Computed values

transition-state theory on r²SCAN+rVV10 gives one NH3 molecule in amorphous SiO2 network averaging 1/6 OH group per Si atom (model stoichiometry Si36O75H6) (one amorphous cell, at the diffusion path's bottleneck, nearest atom 2.04 Å from its center in the gas-free matrix, minimum penetrant–matrix distance H–O 2.18 Å) (remark: not checked against measurements; the glass is a bond-switching model; may hold only below about 10^-1 Pa; one of the path's saddles is unconfirmed, so the barrier may be too low; a lower path may be missing; uncertain by an order of magnitude or more; a real film may be far more permeable) a log10 P at 25 °C for that cell (dilute-gas permeability P in mol/(m·s·Pa)) of -13.8.

transition-state theory on r²SCAN+rVV10 gives one He atom in Na2Si2O5 with an amorphous structure (at one cell's bottleneck, in a ring of 1 Na, 5 Si and 6 O atoms, centred 1.51 Å from the nearest atom of the undisturbed glass, closest contact He to Na 2.01 Å) (remark: not checked against measurements; a learned potential made the glass; the top is approximate, as no saddle converged; uncertain by an order of magnitude or more; a real film may be far more permeable) a log10 P at 25 °C for that cell (dilute-gas permeability P in mol/(m·s·Pa)) of -24.2, a log10 P at 200 °C for that cell (dilute-gas permeability P in mol/(m·s·Pa)) of -20.0 and a log10 P at 400 °C for that cell (dilute-gas permeability P in mol/(m·s·Pa)) of -17.9.

transition-state theory on r²SCAN+rVV10 gives one He atom in amorphous Hf2Si2O5N2 (remark: not checked against measurements; a learned potential made the glass; uncertain by an order of magnitude or more; a real film may be far more permeable) a median log10 gas permeability over 5 cells (mol·m⁻¹·s⁻¹·Pa⁻¹, dilute limit, 25 °C) of -28.4, a median log10 gas permeability over 5 cells (mol·m⁻¹·s⁻¹·Pa⁻¹, dilute limit, 200 °C) of -22.8, a median log10 gas permeability over 5 cells (mol·m⁻¹·s⁻¹·Pa⁻¹, dilute limit, 400 °C) of -20.0 and a median log10 gas permeability over 5 cells (mol·m⁻¹·s⁻¹·Pa⁻¹, dilute limit, 900 °C) of -17.2.

transition-state theory on r²SCAN+rVV10 gives one HCl molecule in TiSi2O6 with an amorphous structure (at one cell's bottleneck, in a ring of 1 Ti, 7 Si and 8 O atoms, centred 1.75 Å from the nearest atom of the undisturbed glass, closest contact H to O 1.73 Å) (remark: not checked against measurements; a learned potential made the glass; may hold only below about 10^5 Pa; for the intact gas, which may also react with the glass; uncertain by an order of magnitude or more; a real film may be far more permeable) a log10 P at 25 °C for that cell (dilute-gas permeability P in mol/(m·s·Pa)) of -37.5.

transition-state theory on r²SCAN+rVV10 gives one He atom in Ta2O5 with an amorphous structure (at one cell's bottleneck, in a ring of 6 Ta and 6 O atoms, centred 1.73 Å from the nearest atom of the undisturbed glass, closest contact He to O 2.09 Å) (remark: not checked against measurements; a learned potential made the glass; uncertain by an order of magnitude or more; a real film may be far more permeable) a log10 P at 25 °C for that cell (dilute-gas permeability P in mol/(m·s·Pa)) of -27.7, a log10 P at 200 °C for that cell (dilute-gas permeability P in mol/(m·s·Pa)) of -22.4 and a log10 P at 400 °C for that cell (dilute-gas permeability P in mol/(m·s·Pa)) of -19.7.

transition-state theory on r²SCAN+rVV10 predicts that one CH4 molecule in GeSe2 with an amorphous structure (one amorphous cell, at the diffusion path's bottleneck, nearest atom 2.25 Å from its center in the gas-free matrix, minimum penetrant–matrix distance H–Se 2.77 Å) (remark: not checked against measurements; a learned potential made the glass; uncertain by an order of magnitude or more; a real film may be far more permeable) has a log10 P at 25 °C for that cell (dilute-gas permeability P in mol/(m·s·Pa)) of -27.7, a log10 P at 200 °C for that cell (dilute-gas permeability P in mol/(m·s·Pa)) of -22.8 and a log10 P at 400 °C for that cell (dilute-gas permeability P in mol/(m·s·Pa)) of -20.3.

transition-state theory on PBE0-D3(BJ) on r²SCAN+rVV10 geometries gives one N2 molecule in amorphous GeS2 (remark: not checked against measurements; a learned potential made the glass; uncertain by an order of magnitude or more; a real film may be far more permeable; in some cells the top is approximate, as no saddle converged, or one of the path's saddles is unconfirmed, so the barrier may be too low, or the energy may include a settling of the glass) a median log10 gas permeability over 5 cells (mol·m⁻¹·s⁻¹·Pa⁻¹, dilute limit, 25 °C) of -22.1, a median log10 gas permeability over 5 cells (mol·m⁻¹·s⁻¹·Pa⁻¹, dilute limit, 200 °C) of -19.4 and a median log10 gas permeability over 5 cells (mol·m⁻¹·s⁻¹·Pa⁻¹, dilute limit, 400 °C) of -17.9.

transition-state theory on r²SCAN+rVV10 predicts that one N2 molecule in Y2Si2O7 with an amorphous structure (at one cell's bottleneck, in a ring of 2 Y, 3 Si and 5 O atoms, centred 1.74 Å from the nearest atom of the undisturbed glass, closest contact N to O 2.35 Å) (remark: not checked against measurements; a learned potential made the glass; bonds of the glass change; a lower path may be missing; uncertain by an order of magnitude or more; a real film may be far more permeable) has a log10 P at 25 °C for that cell (dilute-gas permeability P in mol/(m·s·Pa)) of -80.2, a log10 P at 200 °C for that cell (dilute-gas permeability P in mol/(m·s·Pa)) of -56.3, a log10 P at 400 °C for that cell (dilute-gas permeability P in mol/(m·s·Pa)) of -44.2 and a log10 P at 900 °C for that cell (dilute-gas permeability P in mol/(m·s·Pa)) of -31.8.

transition-state theory on r²SCAN on r²SCAN+rVV10 geometries predicts that one NO molecule in organosilicate glass (SiCOH) with one methyl group to each Si (modelled as Si22C22O33H66) (remark: not checked against measurements; the glass is a bond-switching model; the search can miss sites where the gas takes an electron or reacts; uncertain by an order of magnitude or more; a real film may be far more permeable; in some cells the gas only turns or shifts at the saddle, or the barrier is only a lower bound for its path, or a lower path may be missing, or what the saddle joins is unconfirmed, or the top is approximate, as no saddle converged, or one of the path's saddles is unconfirmed, so the barrier may be too low) has a median log10 gas permeability over 5 cells (mol·m⁻¹·s⁻¹·Pa⁻¹, dilute limit, 25 °C) of -20.5, a median log10 gas permeability over 5 cells (mol·m⁻¹·s⁻¹·Pa⁻¹, dilute limit, 200 °C) of -18.4 and a median log10 gas permeability over 5 cells (mol·m⁻¹·s⁻¹·Pa⁻¹, dilute limit, 400 °C) of -17.2.

transition-state theory on rev-vdW-DF2 on r²SCAN+rVV10 geometries predicts that one H2 molecule in As2Se3 with an amorphous structure (remark: not checked against measurements; a learned potential made the glass; uncertain by an order of magnitude or more; a real film may be far more permeable; in some cells a lower path may be missing, or the top is approximate, as no saddle converged) has a median log10 gas permeability over 5 cells (mol·m⁻¹·s⁻¹·Pa⁻¹, dilute limit, 25 °C) of -21.7, a median log10 gas permeability over 5 cells (mol·m⁻¹·s⁻¹·Pa⁻¹, dilute limit, 200 °C) of -18.4 and a median log10 gas permeability over 5 cells (mol·m⁻¹·s⁻¹·Pa⁻¹, dilute limit, 400 °C) of -16.8.

transition-state theory on PBE0-D3(BJ) on r²SCAN+rVV10 geometries predicts that one N2 molecule in amorphous HfAl2O5 (remark: not checked against measurements; a learned potential made the glass; for the intact gas, which may also react with the glass; uncertain by an order of magnitude or more; a real film may be far more permeable; in some cells the gas is partly an ion, which semilocal DFT favours, or one of the path's saddles is unconfirmed, so the barrier may be too low, or a lower path may be missing, or the gas reacts beyond the saddle) has a median log10 gas permeability over 5 cells (mol·m⁻¹·s⁻¹·Pa⁻¹, dilute limit, 25 °C) of -99.3, a median log10 gas permeability over 5 cells (mol·m⁻¹·s⁻¹·Pa⁻¹, dilute limit, 200 °C) of -68.6 and a median log10 gas permeability over 5 cells (mol·m⁻¹·s⁻¹·Pa⁻¹, dilute limit, 400 °C) of -52.9.

transition-state theory on PBE0-D3(BJ) on r²SCAN+rVV10 geometries gives one NO molecule in SiO2 in a low-density amorphous state (remark: not checked against measurements; the glass is a bond-switching model; the search can miss sites where the gas takes an electron or reacts; uncertain by an order of magnitude or more; a real film may be far more permeable; in some cells what the saddle joins is unconfirmed, or the top is approximate, as no saddle converged) a median log10 gas permeability over 5 cells (mol·m⁻¹·s⁻¹·Pa⁻¹, dilute limit, 25 °C) of -12.1, a median log10 gas permeability over 5 cells (mol·m⁻¹·s⁻¹·Pa⁻¹, dilute limit, 200 °C) of -12.7, a median log10 gas permeability over 5 cells (mol·m⁻¹·s⁻¹·Pa⁻¹, dilute limit, 400 °C) of -12.9 and a median log10 gas permeability over 5 cells (mol·m⁻¹·s⁻¹·Pa⁻¹, dilute limit, 900 °C) of -13.0.